Computed values

formula; symmetry; case; method; result
Ba2Pd4Sb3Sc; No. 21; Sr substitutional on Ba (Sr_Ba), 1 in 6; OFR2; electronic density of states near the Fermi level (within about 0.4 eV) 0.560 states/eV per atom
Al2Ti; No. 65; -; HSE; electronic density of states near the Fermi level (within about 0.4 eV) 0.344 states/eV per atom
GePd3; No. 140; Li substitutional on Pd (Li_Pd) (13-fold site), 1 in 24; GGA-PBEsol; electronic density of states near the Fermi level (within about 0.4 eV) 0.294 states/eV per atom
Au7Zn; No. 225; -; GGA-PBEsol; electronic density of states near the Fermi level (within about 0.4 eV) 0.309 states/eV per atom
Cu2RhSc; No. 123; Ru substitutional on Rh (Ru_Rh), 1 in 8; GGA-PBEsol; electronic density of states near the Fermi level (within about 0.4 eV) 0.190 states/eV per atom
BiLa6Sb3Te2; No. 2; K substitutional on La (K_La) (next to 1 Bi, 3 Sb and 2 Te), 1 in 18; HSE; electronic density of states near the Fermi level (within about 0.4 eV) 0.265 states/eV per atom
SeTa2; No. 129; -; HSE12s; electronic density of states near the Fermi level (within about 0.4 eV) 0.514 states/eV per atom
La5P4S; C2/m; Se substituting for P (site 1 of 2), 1 in 12; LDA; electronic density of states near the Fermi level (within about 0.4 eV) 0.252 states/eV per atom
C3TaTi3; No. 63; -; rev-vdW-DF2; electronic density of states near the Fermi level (within about 0.4 eV) 0.373 states/eV per atom
Mo3VS6Se2; P3m1; -; vdW-DF2; "electronic density of states near the Fermi level (within about 0.4 eV) 0.172 states/eV per atom; spin polarization near E_F -29.24 %; largest single-site spin moment (m_max) 0.752 Bohr magnetons"
Au5Sc; No. 189; -; LDA; electronic density of states near the Fermi level (within about 0.4 eV) 0.503 states/eV per atom
C2PtU2; No. 139; Zr substitutional on U (Zr_U), 1 in 10; r²SCAN; "electronic density of states near the Fermi level (within about 0.4 eV) 0.931 states/eV per atom; spin polarization near E_F 57.38 %; total spin moment per cell 13.11 Bohr magnetons; largest single-site spin moment (m_max) 1.518 Bohr magnetons"